Within PET-OMat-S (machine-learned potential), ordered Rb0.5K0.5Br in R-3m is found to have a V/N of 40.5 Å³ per atom.
Within AM05, ordered AlP0.125As0.875 in R3m is found to have a calculated band-gap energy of 1.36 eV.
Within AM05, Na2GeBr2Cl2 in Cmmm is found to have a V/N of 27.7 Å³ per atom.
Within r2SCAN+D3(BJ), ordered GaTe0.5Se0.5 in R3m is found to have a hole effective mass m_h* harmonically averaged over directions of 0.272 m0.
SnAl2CaO6 in R3 was studied in GGA-PBEsol, where its K_0 equals 168 GPa.
AlZnScO4 in Imma was studied in GGA-PBEsol, where its K_0 equals 175 GPa.
Within GGA-PBEsol, Rb2SF4Cl2 in I4/m (remark: doubtful) is found to have a m_e* of 1.82 m0.
Zr2Si3C4Ge in R3m (at 6 GPa) was studied in HISS, where its V/N equals 13.9 Å³ per atom.
LiTiRhSn in F-43m was studied in HSE, where its calculated band-gap energy equals 1.64 eV.
Within GGA-PBEsol, Ba3HfZrSnO9 in P3m1 is found to have a ΔE_f of -3.06 eV/atom.
CaMg2H6 in P4/mmm (+2.4% biaxial strain in the (110) plane, other dimensions held) was studied in TASK, where its calculated min. direct gap equals 4.219 eV.
CuSr6N in C2/m was studied in r2SCAN+D3(BJ), where its density of electronic states g(E) within roughly 0.2 eV on either side of the Fermi level equals 0.716 states/eV per atom.
HgFe2Y3 in P4/mmm was studied in r²SCAN (remark: not the ground state; doubtful: it relaxed to a cell whose proportions differ from the given one's by over 8%; without LO-TO splitting), where its top zone-centre optical mode equals 185 1/cm.
YKTe2 in R3m was studied in PET-OMat-S (machine-learned potential), where its V/N equals 36.4 Å³ per atom.
Within GGA-PBEsol, zircon-type CrCaO4 (at 10 GPa) is found to have a length of lattice vector a of 6.966 Å, a c-axis lattice parameter of 6.070 Å, a calculated density of 3.520 g/cm^3, a mean nearest-neighbor separation of 1.734 Å, a shortest Cr nearest-neighbour distance of 1.631 Å and a longest Cr bond length in the first coordination shell of 1.631 Å. As measured, CrCaO4 (H0_3 type, I41/amd) at ambient pressure has a = 7.26, c = 6.35 Å. As measured, CrCaO4 (I41/amd) at ambient pressure has a density of 3.12 g/cm³.
Cs2TeS2 in Cmc21 was studied in HLE16, where its hole effective mass m_h* harmonically averaged over directions equals 6.622 m0.